Relaxed structures from a DFT study of W substituting for Al at the Σ3 (112)[1-10] symmetric tilt grain boundary in L12 Al3Sc

They can include metastable forms and reference structures, such as a clean host or a free molecule. Learned potentials proposed many of the starting structures, and made any amorphous part.

A periodic cell (Al179Sc60W), relaxed in r2SCAN with the first 40 atoms held:
240
Lattice="11.5587 7.0782 0 -11.5587 7.0782 0 0 0 25.6101" pbc="T T T"
Sc 0 2.244 0.125
Sc 0 9.322 0.125
Al -7.167 4.613 0.354
Al -4.392 4.613 0.354
Al 4.392 4.613 0.354
Al 7.167 4.613 0.354
Al -1.486 4.699 0.416
Al 1.485 4.699 0.416
Al -1.486 11.777 0.416
Al 1.485 11.777 0.416
Sc -2.957 2.21 0.86
Sc 2.957 2.21 0.86
Al -5.78 9.195 0.866
Al 5.779 9.195 0.866
Sc -2.957 9.288 0.86
Sc 2.957 9.288 0.86
Al -10.169 7.025 1.826
Al -1.39 7.025 1.826
Al 1.39 7.025 1.826
Al 10.169 7.025 1.826
Al -7.186 6.944 1.862
Al -4.374 6.944 1.862
Al 4.373 6.943 1.862
Al 7.185 6.943 1.862
Al -5.78 4.835 23.697
Sc -2.883 4.805 23.654
Sc 2.883 4.805 23.654
Al 5.779 4.835 23.697
Sc -2.883 11.883 23.654
Sc 2.883 11.883 23.654
Al 0 4.733 23.753
Al 0 11.811 23.753
Al -9.997 7.127 24.718
Al -1.562 7.127 24.718
Al 1.562 7.127 24.718
Al 9.997 7.127 24.718
Al -7.208 7.172 24.718
Al -4.351 7.172 24.718
Al 4.351 7.172 24.718
Al 7.208 7.172 24.718
Al -2.9 4.572 2.743
Al 2.902 4.572 2.743
Al -2.899 11.651 2.746
Al 2.902 11.65 2.745
Sc -5.78 4.562 2.776
Sc 0 4.618 2.776
Sc 5.78 4.562 2.776
Sc 0.002 11.695 2.779
Al -1.422 2.221 3.405
Al 1.422 2.222 3.405
Al -1.423 9.299 3.406
Al 1.425 9.301 3.408
Al -7.224 9.28 3.472
Al -4.336 9.28 3.471
Al 4.338 9.278 3.47
Al 7.225 9.281 3.473
Al 0.001 6.986 4.346
Sc -8.675 6.97 4.36
Al -5.78 6.96 4.355
Sc -2.884 6.967 4.354
Sc 2.887 6.967 4.352
Al 5.781 6.96 4.356
Sc 8.677 6.971 4.361
Al 0.001 14.064 4.35
Al -7.224 4.612 5.228
Al -4.333 4.612 5.222
Al -1.445 4.623 5.216
Al 1.448 4.623 5.215
Al 4.337 4.613 5.224
Al 7.229 4.612 5.227
Al -1.444 11.705 5.223
Al 1.448 11.703 5.222
Al -2.874 2.255 5.995
Sc 0.001 2.264 5.971
Al 2.876 2.256 5.997
Sc -5.783 9.315 6
Al -2.883 9.331 5.984
Sc 0.001 9.338 5.97
Al 2.885 9.333 5.984
Sc 5.785 9.315 6
Al -7.224 6.947 6.859
Al 7.226 6.949 6.857
Al -10.108 6.988 6.872
Al -4.327 6.954 6.858
Al -1.439 6.97 6.861
Al 1.444 6.969 6.861
Al 4.329 6.954 6.858
Al 10.111 6.99 6.873
Sc -2.895 4.61 7.742
Al 0.002 4.63 7.732
Sc 2.899 4.61 7.745
Al 0.002 11.69 7.735
Al -5.778 4.587 7.752
Al 5.781 4.586 7.755
Sc -2.891 11.688 7.764
Sc 2.895 11.688 7.764
Al -7.243 9.297 8.467
Al -4.327 9.297 8.472
Al -1.433 9.321 8.471
Al 1.438 9.323 8.471
Al 4.328 9.296 8.47
Al 7.245 9.299 8.467
Al -1.368 2.284 8.562
Al 1.369 2.286 8.563
Sc -5.776 6.947 9.338
Sc 5.776 6.948 9.338
Al -8.647 6.94 9.383
Al -2.893 6.93 9.386
Al 2.895 6.928 9.387
Al 8.648 6.94 9.383
Sc 0.002 6.992 9.39
Sc 0 14.041 9.378
Al -1.392 4.589 10.335
Al 1.395 4.586 10.338
Al -1.512 11.781 10.402
Al 1.513 11.78 10.401
Al -7.184 4.65 10.483
Al 7.187 4.649 10.476
Al -4.331 4.666 10.458
Al 4.332 4.664 10.465
Sc -2.878 9.338 10.844
Sc 2.882 9.336 10.845
Sc -2.9 2.266 10.864
Sc 2.902 2.264 10.865
Al -5.773 9.321 10.893
Al 5.775 9.322 10.894
Al 0.001 9.427 10.945
W 0 2.269 10.995
Al -7.236 6.977 11.92
Al -4.361 6.977 11.912
Al -1.573 6.986 11.891
Al 1.574 6.987 11.891
Al 4.361 6.979 11.914
Al 7.238 6.973 11.916
Al -10.091 7.079 11.886
Al 10.092 7.079 11.887
Sc 0.001 11.869 12.945
Sc 0.002 4.832 12.961
Al -1.44 2.354 13.221
Al 1.441 2.358 13.221
Al -1.484 9.425 13.215
Al 1.488 9.427 13.218
Al -7.16 9.526 13.174
Al -4.385 9.537 13.161
Al 4.389 9.539 13.162
Al 7.163 9.524 13.174
Sc -2.941 11.947 13.649
Sc -2.969 4.854 13.665
Sc 2.97 4.853 13.663
Al -5.794 4.954 13.681
Al 5.794 4.954 13.676
Sc 2.942 11.948 13.653
Al -1.385 7.112 14.624
Al 1.388 7.112 14.624
Al -10.171 7.128 14.659
Al 10.169 7.127 14.658
Al -7.193 7.207 14.676
Al -4.376 7.203 14.665
Al 4.379 7.203 14.666
Al 7.196 7.206 14.676
Al -2.895 2.484 15.533
Al 2.895 2.484 15.534
Al -2.896 9.578 15.549
Sc -0.001 2.441 15.632
Sc 0 9.528 15.582
Sc -5.774 9.584 15.591
Al 2.896 9.578 15.55
Sc 5.776 9.583 15.591
Al -1.422 4.844 16.21
Al 1.422 4.845 16.209
Al -1.421 11.927 16.22
Al 1.421 11.929 16.221
Al -7.226 4.87 16.279
Al -4.334 4.863 16.277
Al 4.334 4.863 16.277
Al 7.228 4.87 16.277
Al -0.001 0.082 17.178
Sc -8.674 7.185 17.176
Al -5.778 7.186 17.162
Sc -2.883 7.182 17.158
Al 0 7.164 17.153
Sc 2.883 7.181 17.16
Al 5.78 7.185 17.161
Sc 8.674 7.184 17.176
Al -1.451 2.451 18.04
Al 1.449 2.45 18.041
Al -7.224 9.539 18.036
Al -4.33 9.539 18.034
Al -1.444 9.527 18.026
Al 1.443 9.526 18.028
Al 4.329 9.539 18.035
Al 7.223 9.538 18.039
Sc -5.779 4.835 18.806
Al -2.881 4.821 18.796
Sc 0 4.814 18.781
Al 2.881 4.822 18.795
Sc 5.779 4.835 18.806
Al -2.882 11.894 18.795
Sc 0 11.889 18.791
Al 2.881 11.896 18.795
Al -10.119 7.183 19.683
Al -7.231 7.198 19.67
Al -4.325 7.199 19.666
Al -1.439 7.186 19.673
Al 1.438 7.185 19.674
Al 4.325 7.198 19.666
Al 7.231 7.198 19.67
Al 10.117 7.184 19.683
Sc -2.895 2.467 20.574
Al -0.001 2.458 20.56
Sc 2.894 2.466 20.573
Sc -2.892 9.545 20.569
Al -0.001 9.535 20.558
Sc 2.891 9.545 20.57
Al -5.779 9.562 20.557
Al 5.778 9.562 20.556
Al -1.431 4.833 21.285
Al 1.431 4.834 21.284
Al -7.228 4.856 21.28
Al -4.33 4.857 21.278
Al 4.33 4.857 21.279
Al 7.229 4.856 21.278
Al -1.432 11.908 21.288
Al 1.432 11.909 21.288
Sc -5.778 7.206 22.143
Sc 5.779 7.207 22.143
Sc 0 0.096 22.214
Al -8.655 7.201 22.192
Al -2.902 7.202 22.189
Sc 0 7.175 22.212
Al 2.902 7.202 22.19
Al 8.654 7.202 22.192
Al -1.494 2.383 23.18
Al 1.492 2.383 23.18
Al -1.493 9.461 23.178
Al 1.493 9.461 23.18
Al -7.201 9.494 23.291
Al -4.359 9.495 23.287
Al 4.357 9.493 23.29
Al 7.198 9.495 23.29

A periodic cell (Al179Sc60W), relaxed in r2SCAN with the first 40 atoms held:
240
Lattice="11.5587 7.0782 0 -11.5587 7.0782 0 0 0 25.6101" pbc="T T T"
Sc 0 2.244 0.125
Sc 0 9.322 0.125
Al -7.167 4.613 0.354
Al -4.392 4.613 0.354
Al 4.392 4.613 0.354
Al 7.167 4.613 0.354
Al -1.486 4.699 0.416
Al 1.485 4.699 0.416
Al -1.486 11.777 0.416
Al 1.485 11.777 0.416
Sc -2.957 2.21 0.86
Sc 2.957 2.21 0.86
Al -5.78 9.195 0.866
Al 5.779 9.195 0.866
Sc -2.957 9.288 0.86
Sc 2.957 9.288 0.86
Al -10.169 7.025 1.826
Al -1.39 7.025 1.826
Al 1.39 7.025 1.826
Al 10.169 7.025 1.826
Al -7.186 6.944 1.862
Al -4.374 6.944 1.862
Al 4.373 6.943 1.862
Al 7.185 6.943 1.862
Al -5.78 4.835 23.697
Sc -2.883 4.805 23.654
Sc 2.883 4.805 23.654
Al 5.779 4.835 23.697
Sc -2.883 11.883 23.654
Sc 2.883 11.883 23.654
Al 0 4.733 23.753
Al 0 11.811 23.753
Al -9.997 7.127 24.718
Al -1.562 7.127 24.718
Al 1.562 7.127 24.718
Al 9.997 7.127 24.718
Al -7.208 7.172 24.718
Al -4.351 7.172 24.718
Al 4.351 7.172 24.718
Al 7.208 7.172 24.718
Al -2.901 4.569 2.744
Al 2.901 4.566 2.746
Al -2.901 11.647 2.747
Al 2.9 11.647 2.746
Sc -5.782 4.559 2.777
Sc 0 4.611 2.777
Sc 5.78 4.562 2.783
Sc -0.002 11.694 2.784
Al -1.425 2.214 3.415
Al 1.421 2.218 3.412
Al -1.424 9.295 3.411
Al 1.423 9.297 3.414
Al -7.225 9.275 3.474
Al -4.337 9.275 3.473
Al 4.335 9.275 3.472
Al 7.222 9.274 3.474
Sc -8.68 6.959 4.36
Al -5.783 6.954 4.356
Sc -2.885 6.96 4.355
Al 0.002 6.976 4.352
Sc 2.886 6.96 4.359
Al 5.784 6.956 4.362
Sc 8.674 6.962 4.36
Al -0.007 14.056 4.359
Al -7.226 4.603 5.23
Al -4.333 4.604 5.228
Al -1.446 4.613 5.224
Al 1.443 4.613 5.223
Al 4.326 4.597 5.227
Al 7.223 4.618 5.238
Al -1.444 11.705 5.237
Al 1.45 11.686 5.223
Al -2.886 2.245 5.986
Sc -0.008 2.248 5.979
Al 2.877 2.244 5.988
Sc -5.781 9.306 5.999
Al -2.882 9.317 5.984
Sc 0 9.327 5.977
Al 2.883 9.323 5.988
Sc 5.779 9.31 5.998
Al -7.233 6.94 6.862
Al -4.33 6.939 6.856
Al 4.339 6.942 6.858
Al -10.136 6.954 6.872
Al -1.438 6.952 6.867
Al 1.436 6.951 6.869
Al 7.29 6.957 6.939
Al 10.048 6.967 6.959
Al 0.005 11.675 7.749
Al -5.772 4.568 7.76
Sc -2.892 4.593 7.761
Al -0.008 4.595 7.753
Sc 2.888 4.594 7.771
Al 5.769 4.568 7.75
Sc -2.895 11.648 7.764
Sc 2.896 11.671 7.771
Al -1.491 2.148 8.486
Al 1.416 2.236 8.479
Al 7.282 9.206 8.474
Al -7.235 9.279 8.47
Al -4.334 9.28 8.474
Al -1.427 9.302 8.481
Al 1.437 9.304 8.477
Al 4.341 9.292 8.468
Sc -5.779 6.937 9.338
Sc 5.747 6.937 9.348
Al -8.653 6.94 9.39
Al -2.902 6.934 9.382
Al 2.89 6.946 9.384
W 8.632 6.913 9.446
Sc -0.003 6.967 9.409
Sc 0.019 14.049 9.418
Al -4.361 4.647 10.442
Al -1.483 4.677 10.366
Al 1.507 4.693 10.386
Al 7.218 4.673 10.408
Al -1.522 11.801 10.383
Al 1.488 11.761 10.384
Al 4.371 4.646 10.519
Al -7.204 4.664 10.492
Sc 2.885 2.261 10.848
Sc -2.88 9.318 10.844
Sc 2.887 9.347 10.848
Sc -2.883 2.266 10.867
Al -5.769 9.324 10.883
Al 5.773 9.334 10.898
Al -0.002 9.43 10.941
Al 0.011 2.355 10.956
Al -10.008 7.023 11.924
Al -7.201 6.98 11.919
Al -4.351 6.958 11.911
Al -1.561 7.009 11.914
Al 1.564 7.028 11.915
Al 4.361 6.99 11.928
Al 7.215 7.006 11.859
Al 10.009 7.028 11.87
Sc 0.011 4.835 12.937
Sc 0.017 11.901 12.955
Al -7.156 9.553 13.147
Al -1.468 2.37 13.226
Al 1.499 2.378 13.226
Al -1.476 9.439 13.215
Al -4.38 9.526 13.154
Al 1.492 9.454 13.219
Al 4.387 9.541 13.169
Al 7.164 9.528 13.172
Al 5.793 4.979 13.611
Sc -2.95 4.861 13.676
Sc 2.962 4.87 13.672
Al -5.772 4.956 13.674
Sc -2.939 11.928 13.675
Sc 2.964 11.947 13.674
Al -10.168 7.132 14.635
Al -1.383 7.126 14.632
Al 1.394 7.131 14.633
Al 10.173 7.133 14.604
Al 7.198 7.213 14.636
Al -7.176 7.219 14.663
Al -4.366 7.209 14.664
Al 4.388 7.212 14.668
Al -2.894 9.59 15.548
Al -2.895 2.508 15.551
Sc 0.008 2.464 15.589
Al 2.911 2.514 15.55
Sc 0.003 9.54 15.582
Sc -5.77 9.602 15.573
Al 2.904 9.588 15.553
Sc 5.783 9.595 15.59
Al -1.418 4.858 16.221
Al 1.427 4.862 16.218
Al -1.412 11.943 16.204
Al 1.43 11.936 16.216
Al -7.218 4.88 16.28
Al -4.331 4.877 16.279
Al 4.34 4.878 16.277
Al 7.23 4.884 16.262
Al 0.002 0.1 17.159
Sc -8.672 7.195 17.159
Al -5.774 7.199 17.157
Sc -2.88 7.195 17.162
Al 0.005 7.175 17.158
Sc 2.892 7.193 17.16
Al 5.788 7.199 17.162
Sc 8.68 7.194 17.154
Al -1.44 2.457 18.029
Al 1.45 2.461 18.031
Al -7.22 9.549 18.03
Al -4.33 9.548 18.032
Al -1.441 9.538 18.027
Al 1.448 9.537 18.028
Al 4.335 9.549 18.035
Al 7.229 9.546 18.035
Sc -5.777 4.846 18.805
Al -2.878 4.828 18.794
Sc 0.004 4.824 18.784
Al 2.886 4.828 18.791
Sc 5.785 4.846 18.799
Al -2.878 11.906 18.791
Sc 0.003 11.902 18.779
Al 2.885 11.907 18.792
Al -10.118 7.194 19.673
Al -7.229 7.207 19.663
Al -4.325 7.208 19.664
Al -1.436 7.194 19.674
Al 1.444 7.192 19.674
Al 4.332 7.207 19.664
Al 7.235 7.206 19.664
Al 10.121 7.193 19.674
Sc -2.891 2.472 20.571
Al 0.002 2.463 20.554
Sc 2.896 2.473 20.57
Al 0.002 9.543 20.554
Al -5.777 9.57 20.554
Sc -2.891 9.55 20.57
Sc 2.895 9.551 20.571
Al 5.782 9.569 20.557
Al -1.43 4.835 21.285
Al 1.434 4.839 21.284
Al -7.228 4.863 21.277
Al -4.327 4.861 21.276
Al 4.333 4.863 21.276
Al 7.232 4.862 21.274
Al -1.431 11.915 21.283
Al 1.433 11.917 21.282
Sc -5.778 7.21 22.14
Sc 5.782 7.21 22.143
Sc 0.001 0.1 22.212
Al -8.655 7.204 22.19
Al -2.902 7.205 22.189
Sc 0.002 7.178 22.211
Al 2.905 7.204 22.19
Al 8.658 7.204 22.189
Al -1.494 2.384 23.181
Al 1.495 2.384 23.18
Al -1.494 9.462 23.179
Al 1.494 9.463 23.18
Al -7.2 9.495 23.291
Al -4.358 9.496 23.288
Al 4.359 9.494 23.293
Al 7.2 9.496 23.288

A periodic cell (Al179Sc60W), relaxed in r2SCAN with the first 40 atoms held:
240
Lattice="11.5587 7.0782 0 -11.5587 7.0782 0 0 0 25.6101" pbc="T T T"
Sc 0 2.244 0.125
Sc 0 9.322 0.125
Al -7.167 4.613 0.354
Al -4.392 4.613 0.354
Al 4.392 4.613 0.354
Al 7.167 4.613 0.354
Al -1.486 4.699 0.416
Al 1.485 4.699 0.416
Al -1.486 11.777 0.416
Al 1.485 11.777 0.416
Sc -2.957 2.21 0.86
Sc 2.957 2.21 0.86
Al -5.78 9.195 0.866
Al 5.779 9.195 0.866
Sc -2.957 9.288 0.86
Sc 2.957 9.288 0.86
Al -10.169 7.025 1.826
Al -1.39 7.025 1.826
Al 1.39 7.025 1.826
Al 10.169 7.025 1.826
Al -7.186 6.944 1.862
Al -4.374 6.944 1.862
Al 4.373 6.943 1.862
Al 7.185 6.943 1.862
Al -5.78 4.835 23.697
Sc -2.883 4.805 23.654
Sc 2.883 4.805 23.654
Al 5.779 4.835 23.697
Sc -2.883 11.883 23.654
Sc 2.883 11.883 23.654
Al 0 4.733 23.753
Al 0 11.811 23.753
Al -9.997 7.127 24.718
Al -1.562 7.127 24.718
Al 1.562 7.127 24.718
Al 9.997 7.127 24.718
Al -7.208 7.172 24.718
Al -4.351 7.172 24.718
Al 4.351 7.172 24.718
Al 7.208 7.172 24.718
Al -2.897 4.57 2.745
Al 2.904 4.571 2.748
Al -2.896 11.646 2.747
Al 2.905 11.645 2.743
Sc -5.776 4.56 2.776
Sc 0.003 4.614 2.778
Sc 5.783 4.561 2.781
Sc 0.005 11.69 2.777
Al -1.42 2.217 3.408
Al 1.426 2.22 3.41
Al -1.415 9.293 3.413
Al 1.428 9.294 3.414
Al -7.219 9.276 3.471
Al -4.33 9.277 3.475
Al 4.339 9.274 3.473
Al 7.226 9.275 3.47
Sc -8.672 6.96 4.354
Al -5.775 6.957 4.354
Sc -2.877 6.962 4.358
Al 0.011 6.976 4.36
Sc 2.891 6.96 4.374
Al 5.786 6.956 4.36
Sc 8.681 6.963 4.359
Al 0.005 14.054 4.351
Al -7.219 4.606 5.224
Al -4.325 4.608 5.225
Al -1.434 4.62 5.223
Al 1.452 4.617 5.226
Al 4.34 4.606 5.237
Al 7.234 4.607 5.234
Al -1.436 11.691 5.224
Al 1.452 11.691 5.222
Al -2.873 2.25 5.983
Sc 0.005 2.251 5.975
Al 2.887 2.251 5.985
Sc -5.772 9.308 5.999
Al -2.869 9.326 5.99
Sc 0.015 9.326 5.987
Al 2.894 9.329 5.991
Sc 5.788 9.311 5.991
Al -7.228 6.944 6.859
Al -4.319 6.946 6.859
Al 4.337 6.944 6.885
Al 7.239 6.949 6.863
Al -10.11 6.956 6.866
Al -1.424 6.962 6.877
Al 1.451 6.953 6.887
Al 10.132 6.957 6.864
Al -5.772 4.59 7.744
Sc -2.884 4.604 7.759
Al 0.017 4.621 7.752
Sc 2.911 4.6 7.78
Al 5.79 4.573 7.77
Sc -2.881 11.677 7.774
Al 0.013 11.683 7.752
Sc 2.902 11.676 7.759
Al -1.417 2.24 8.468
Al 1.443 2.238 8.473
Al -7.231 9.276 8.453
Al -4.314 9.283 8.461
Al -1.415 9.31 8.486
Al 1.456 9.306 8.495
Al 4.347 9.298 8.457
Al 7.236 9.303 8.476
Sc -5.779 6.946 9.336
Al -8.655 6.935 9.383
Sc 5.799 6.944 9.358
Al -2.889 6.958 9.369
Sc 0.04 6.977 9.441
Al 8.682 6.959 9.382
Sc 0.009 14.051 9.4
Al 2.983 6.914 9.486
Al -4.354 4.657 10.449
Al -1.472 4.701 10.352
Al 1.483 4.67 10.366
Al -1.471 11.765 10.374
Al 1.506 11.759 10.38
Al -7.176 4.644 10.488
Al 7.206 4.66 10.473
Sc -2.838 2.296 10.838
Sc 2.886 2.262 10.837
Al 4.292 4.772 10.779
Sc -2.888 9.354 10.845
Al 0.009 2.341 10.937
Al -5.794 9.345 10.871
Sc 2.913 9.325 10.869
Al 5.797 9.314 10.864
Al 0.018 9.41 10.964
Al -9.998 7.02 11.913
Al -7.216 6.976 11.916
Al -4.367 6.978 11.912
Al -1.597 7.029 11.912
Al 7.306 6.999 11.869
Al 10.025 7.028 11.914
Al 1.843 6.94 11.965
W 4.631 7.11 12.085
Sc -0.008 4.843 12.915
Sc 0.004 11.901 12.939
Al -7.193 9.508 13.149
Al 7.177 9.495 13.141
Al -4.402 9.574 13.144
Al -1.469 2.378 13.219
Al 1.473 2.373 13.213
Al -1.487 9.449 13.217
Al 1.471 9.437 13.227
Al 4.326 9.537 13.175
Sc 2.964 4.861 13.649
Al 5.776 5.011 13.562
Al -5.798 4.942 13.665
Sc -2.974 4.858 13.656
Sc -2.928 11.945 13.667
Sc 2.95 11.938 13.67
Al -10.169 7.132 14.633
Al -1.408 7.127 14.628
Al 1.363 7.122 14.646
Al 10.177 7.135 14.63
Al 7.138 7.194 14.612
Al -7.199 7.212 14.671
Al -4.388 7.224 14.658
Al 4.261 7.224 14.699
Al -2.91 2.513 15.544
Al 2.884 2.499 15.548
Al -2.92 9.594 15.542
Sc -0.007 2.462 15.586
Sc -0.018 9.539 15.583
Sc -5.801 9.624 15.557
Al 2.882 9.597 15.576
Sc 5.765 9.598 15.575
Al -1.433 4.857 16.211
Al 1.412 4.856 16.223
Al -1.436 11.943 16.215
Al 1.411 11.938 16.211
Al -7.237 4.878 16.284
Al -4.349 4.88 16.269
Al 4.317 4.88 16.288
Al 7.203 4.893 16.26
Al 5.759 7.197 17.146
Sc 8.656 7.197 17.149
Al -0.013 0.099 17.154
Sc -8.684 7.192 17.17
Al -5.792 7.206 17.151
Sc -2.897 7.196 17.155
Al -0.015 7.175 17.159
Sc 2.867 7.194 17.18
Al -1.458 2.46 18.024
Al 1.433 2.458 18.029
Al -1.459 9.542 18.027
Al 1.432 9.54 18.032
Al 7.213 9.547 18.024
Al -7.233 9.552 18.027
Al -4.348 9.552 18.025
Al 4.322 9.553 18.038
Sc -5.784 4.848 18.802
Al -2.889 4.828 18.787
Sc -0.009 4.823 18.785
Al 2.874 4.827 18.798
Sc 5.775 4.848 18.807
Al -2.891 11.909 18.79
Sc -0.01 11.904 18.777
Al 2.875 11.908 18.794
Al -10.128 7.193 19.676
Al -7.237 7.209 19.664
Al -4.335 7.21 19.66
Al -1.448 7.195 19.673
Al 1.43 7.193 19.68
Al 4.319 7.207 19.668
Al 7.227 7.209 19.662
Al 10.11 7.196 19.672
Sc -2.902 2.475 20.567
Al -0.008 2.463 20.554
Sc 2.886 2.473 20.566
Al -0.008 9.543 20.555
Al -5.786 9.569 20.553
Sc -2.902 9.552 20.567
Sc 2.886 9.551 20.574
Al 5.772 9.57 20.552
Al -1.437 4.837 21.284
Al 1.426 4.837 21.286
Al -7.233 4.863 21.277
Al -4.333 4.864 21.274
Al 4.327 4.86 21.279
Al 7.226 4.862 21.276
Al -1.439 11.917 21.281
Al 1.426 11.916 21.285
Sc -5.781 7.21 22.14
Sc 5.777 7.21 22.138
Sc -0.003 0.099 22.212
Al -8.658 7.205 22.189
Al -2.906 7.206 22.189
Sc -0.004 7.178 22.211
Al 2.9 7.204 22.191
Al 8.651 7.206 22.188
Al -1.498 2.384 23.179
Al 1.491 2.384 23.179
Al -1.496 9.462 23.179
Al 1.49 9.462 23.179
Al -7.202 9.495 23.285
Al -4.361 9.497 23.289
Al 4.357 9.495 23.292
Al 7.196 9.495 23.294
